Calculated properties

Q: What does r2SCAN meta-GGA give for the (310) surface plane of calcium chromium carbide (CaCr4C4) (I4/m, #87)?
A: The work function is 4.04 eV.